{"compound": "nickel monosilicide", "space_group": "Pnma, No. 62", "system": "brittle cleavage parallel to the (101) crystallographic plane, MnP prototype, lattice parameters ordered b < a < c", "method": "r2SCAN meta-GGA", "remark": "this method missed its lab check; leaves out plastic flow and lattice trapping", "Griffith mode-I fracture toughness (lowest over the crack front's directions) [MPa m^0.5]": 0.99, "Griffith mode-I fracture toughness (highest over the crack front's directions) [MPa m^0.5]": 1.04}
{"compound": "titanium aluminide", "space_group": "P4/mmm, No. 123", "system": "brittle cleavage parallel to the (001) crystallographic plane, L10 structure", "method": "r2SCAN meta-GGA", "remark": "this method missed its lab check; r2SCAN probably overstates the clean faces' magnetism; leaves out plastic flow and lattice trapping", "Griffith mode-I fracture toughness (lowest over the crack front's directions) [MPa m^0.5]": 0.93, "Griffith mode-I fracture toughness (highest over the crack front's directions) [MPa m^0.5]": 0.95}
{"compound": "cobalt disilicide", "space_group": "Fm-3m, No. 225", "system": "brittle cleavage parallel to the (100) crystallographic plane, cubic fluorite phase", "method": "r2SCAN meta-GGA", "remark": "this method missed its lab check; r2SCAN probably overstates the clean faces' magnetism; leaves out plastic flow and lattice trapping", "Griffith mode-I fracture toughness (lowest over the crack front's directions) [MPa m^0.5]": 1.03, "Griffith mode-I fracture toughness (highest over the crack front's directions) [MPa m^0.5]": 1.06}
{"compound": "molybdenum disilicide", "space_group": "I4/mmm, No. 139", "system": "brittle cleavage parallel to the (112) crystallographic plane, C11b type", "method": "r2SCAN meta-GGA", "remark": "this method missed its lab check; leaves out plastic flow and lattice trapping", "Griffith mode-I fracture toughness (lowest over the crack front's directions) [MPa m^0.5]": 1.51, "Griffith mode-I fracture toughness (highest over the crack front's directions) [MPa m^0.5]": 1.57}
{"compound": "C", "space_group": "Fd-3m", "system": "cleavage on the (100) plane", "method": "r2SCAN meta-GGA", "remark": "this method missed its lab check; leaves out plastic flow and lattice trapping", "Griffith mode-I fracture toughness (lowest over the crack front's directions) [MPa m^0.5]": 3.46, "Griffith mode-I fracture toughness (highest over the crack front's directions) [MPa m^0.5]": 3.48}
{"compound": "titania", "space_group": "P42/mnm, No. 136", "system": "brittle cleavage parallel to the (110) crystallographic plane, tetragonal rutile crystal structure", "method": "r2SCAN meta-GGA", "remark": "this method missed its lab check; may depend on the slab's thickness; leaves out plastic flow and lattice trapping", "Griffith mode-I fracture toughness (lowest over the crack front's directions) [MPa m^0.5]": 0.66, "Griffith mode-I fracture toughness (highest over the crack front's directions) [MPa m^0.5]": 0.79}
{"compound": "titanium", "space_group": "P63/mmc, No. 194", "system": "brittle cleavage parallel to the (0001) crystallographic plane", "method": "r2SCAN meta-GGA", "remark": "this method missed its lab check; in r2SCAN the structure is unstable, or nearly so, even before it's strained; r2SCAN probably overstates the clean faces' magnetism; leaves out plastic flow and lattice trapping", "Griffith mode-I fracture toughness [MPa m^0.5]": 0.79}